First-principles data

compound	space group	system	theory	remark	result
Cl$_3$FH$_2$In$_2$	Fmmm	-	GGA-PBEsol	-	volume 22.3 Å³/atom
SnGe3	R3m	(11-20) surface, 8.5 Å film, hydrogen-capped	LDA	-	electron affinity 4.07 eV
Pb2TiSnO6	Amm2	neutral O vacancy (site 5 of 5), 30-atom cell, from the pure elements	MS2	doubtful: it includes the strain energy of another functional's geometry	defect formation energy 3.18 eV
zinc-blende InSb	F-43m	(110) surface, 14.1 Å film	PW91	doubtful: it includes the strain energy of another functional's geometry	surface energy 0.39 J/m2
ZrTiSi2	P21/m	-	LDA	-	lowest optical phonon at the zone centre (negative if imaginary) 161.5 cm⁻¹
HgPb$_3$SeTe$_3$(010)	Amm2	12.1 Å thin film	MACE-MPA-0 (machine-learned potential)	-	surface energy 0.14 J/m2
PSnSr	-	thin film exposing the (100) face, around 9 Å in thickness, indices relative to the ordered structure's axes, outermost Sn exchanged for Ga	r2SCAN+rVV10	-	theoretical band gap 0.00 eV
zinc-blende ScN	F-43m	(110) surface, 8.6 Å film	r²SCAN	-	electron affinity 1.92 eV